First-principles data

DFT (PBEsol) predicts that trigonal Ti3Cd2B4 in P-3m1 has a ρ_calc of 6.35 g/cm³, an energy relative to competing phases of 5 meV per atom and a N(E_F) of 0.24 per eV per atom.
r2SCAN+rVV10 predicts that monoclinic Ge2NbOF7 in P2_1 has a ρ_calc of 4.03 g/cm³, an energy relative to competing phases of 3 meV per atom and a cohesive energy (E_coh) of 4.88 eV per atom.
r2SCAN+rVV10 gives rhombohedral TlGa3(BO3)4 in R32 a ρ_calc of 5.69 g/cm³ and a cohesive energy (E_coh) of 5.77 eV per atom.
r2SCAN meta-GGA gives AcGaO3 in Imma a ρ_calc of 9.30 g/cm³, an energy relative to competing phases of -46 meV per atom and a cohesive energy (E_coh) of 5.94 eV per atom.
r2SCAN meta-GGA predicts that Ta4SbS in P4mm has a ρ_calc of 13.14 g/cm³, a cohesive energy (E_coh) of 6.64 eV per atom and a N(E_F) of 0.501 per eV per atom.
r2SCAN meta-GGA gives rhombohedral LaPaB4C2 in R-3m a ρ_calc of 7.50 g/cm³, an energy relative to competing phases of 45 meV per atom, a cohesive energy (E_coh) of 6.87 eV per atom and a N(E_F) of 0.22 per eV per atom.
r2SCAN meta-GGA predicts that rhombohedral Er16Ru3Rh3Pt42 in R3m has a ρ_calc of 17.82 g/cm³, an energy relative to competing phases of 40 meV per atom and a N(E_F) of 0.69 per eV per atom.
r2SCAN meta-GGA gives monoclinic Cs8Sn7TeI8O48 in C2 a ρ_calc of 4.71 g/cm³, an energy relative to competing phases of 64 meV per atom and a cohesive energy (E_coh) of 3.57 eV per atom.
r2SCAN meta-GGA predicts that tetragonal MnTiN2 in I4_1/amd has a ρ_calc of 5.68 g/cm³, an energy relative to competing phases of 30 meV per atom, a cohesive energy (E_coh) of 5.61 eV per atom and a N(E_F) of 0.30 per eV per atom.
r2SCAN meta-GGA gives monoclinic MnAl7Nb7WO32 in Pm a ρ_calc of 4.61 g/cm³, an energy relative to competing phases of 21 meV per atom and a cohesive energy (E_coh) of 6.56 eV per atom.
r2SCAN meta-GGA predicts that Sr2HgTeO6 in P21/c has a ρ_calc of 6.89 g/cm³, an energy relative to competing phases of 2 meV per atom and a cohesive energy (E_coh) of 4.28 eV per atom.
r2SCAN meta-GGA gives monoclinic SrLaScHfO6 in Pc a ρ_calc of 6.72 g/cm³, an energy relative to competing phases of 7 meV per atom and a cohesive energy (E_coh) of 7.05 eV per atom.
r2SCAN+rVV10 predicts that hexagonal Ta4TeS7 in P6_3mc has a ρ_calc of 7.15 g/cm³, an energy relative to competing phases of 50 meV per atom, a cohesive energy (E_coh) of 5.88 eV per atom and a N(E_F) of 0.22 per eV per atom.
r2SCAN+rVV10 predicts that CsYCdSe3 in Cmcm has a ρ_calc of 5.09 g/cm³, an energy relative to competing phases of -7 meV per atom and a cohesive energy (E_coh) of 4.04 eV per atom. In the lab, CsYCdSe3 (Cmcm) shows a density of 5.114 g/cm³ (orthorhombic, 153 K, calculated from X-ray cell).
r2SCAN+rVV10 gives orthorhombic Ta2MoBAs in Cmcm a ρ_calc of 12.37 g/cm³, an energy relative to competing phases of 93 meV per atom, a cohesive energy (E_coh) of 6.93 eV per atom and a N(E_F) of 0.23 per eV per atom.
r2SCAN meta-GGA gives triclinic Cu2Mo4O13 in P-1 a ρ_calc of 4.59 g/cm³, an energy relative to competing phases of 12 meV per atom and a cohesive energy (E_coh) of 5.36 eV per atom.
r2SCAN meta-GGA predicts that orthorhombic ScW2B4 in Immm has a ρ_calc of 10.84 g/cm³, an energy relative to competing phases of -1 meV per atom, a cohesive energy (E_coh) of 7.04 eV per atom and a N(E_F) of 0.17 per eV per atom.
r2SCAN+rVV10 gives orthorhombic BeHfTe in Cmcm a ρ_calc of 8.72 g/cm³, an energy relative to competing phases of -39 meV per atom, a cohesive energy (E_coh) of 5.02 eV per atom and a N(E_F) of 0.21 per eV per atom.
r2SCAN meta-GGA gives trigonal Ac2Pd6Si in P-3m1 a ρ_calc of 10.48 g/cm³, an energy relative to competing phases of 56 meV per atom, a cohesive energy (E_coh) of 4.84 eV per atom and a N(E_F) of 0.66 per eV per atom.
r2SCAN+rVV10 gives tetragonal LaZnSbO in P4/nmm a ρ_calc of 6.73 g/cm³, an energy relative to competing phases of -76 meV per atom and a cohesive energy (E_coh) of 4.85 eV per atom.
r2SCAN meta-GGA gives rhombohedral SnGe2Si in R3m a ρ_calc of 4.87 g/cm³, a cohesive energy (E_coh) of 3.82 eV per atom and a N(E_F) of 0.009 per eV per atom.
r2SCAN meta-GGA gives rhombohedral B9C2N9 in R3m a ρ_calc of 3.50 g/cm³, an energy relative to competing phases of 121 meV per atom and a cohesive energy (E_coh) of 6.80 eV per atom.
r2SCAN meta-GGA predicts that tetragonal TiMnIrAl in I-4m2 has a ρ_calc of 9.28 g/cm³, an energy relative to competing phases of -16 meV per atom and a cohesive energy (E_coh) of 5.40 eV per atom.
r2SCAN meta-GGA gives rhombohedral titanium(IV) nitride in R-3m a ρ_calc of 4.23 g/cm³, an energy relative to competing phases of 190 meV per atom and a cohesive energy (E_coh) of 6.26 eV per atom.
r2SCAN meta-GGA predicts that tetragonal Sr3Co8Si4 in I4/mmm has a ρ_calc of 5.10 g/cm³, an energy relative to competing phases of 29 meV per atom, a cohesive energy (E_coh) of 4.42 eV per atom and a N(E_F) of 0.36 per eV per atom.
r2SCAN meta-GGA gives tetragonal HgTi2OTe2 in P4/mmm a ρ_calc of 6.31 g/cm³, an energy relative to competing phases of 24 meV per atom, a cohesive energy (E_coh) of 4.23 eV per atom and a N(E_F) of 0.03 per eV per atom.
r2SCAN meta-GGA predicts that tetragonal NaPt in P4/mmm has a ρ_calc of 10.62 g/cm³, an energy relative to competing phases of 148 meV per atom, a cohesive energy (E_coh) of 3.56 eV per atom and a N(E_F) of 0.42 per eV per atom.
r2SCAN meta-GGA predicts that monoclinic Ca11Al14O32 in C2 has a ρ_calc of 2.56 g/cm³, an energy relative to competing phases of 14 meV per atom and a cohesive energy (E_coh) of 6.18 eV per atom.
r2SCAN+rVV10 predicts that monoclinic Ti3Nb2WO14 in C2/m has a ρ_calc of 4.95 g/cm³, an energy relative to competing phases of 39 meV per atom and a cohesive energy (E_coh) of 6.80 eV per atom.
r2SCAN+rVV10 predicts that tetragonal Ta5Se2 in I4/mmm has a ρ_calc of 13.42 g/cm³, an energy relative to competing phases of 0 meV per atom, a cohesive energy (E_coh) of 7.19 eV per atom and a N(E_F) of 0.59 per eV per atom.
r2SCAN meta-GGA predicts that CaY2C in R-3m has a ρ_calc of 3.46 g/cm³, an energy relative to competing phases of 94 meV per atom, a cohesive energy (E_coh) of 4.70 eV per atom and a N(E_F) of 0.43 per eV per atom.
r2SCAN meta-GGA predicts that ZnBe4Se5 in I-4 has a ρ_calc of 4.53 g/cm³, an energy relative to competing phases of 10 meV per atom and a cohesive energy (E_coh) of 3.84 eV per atom.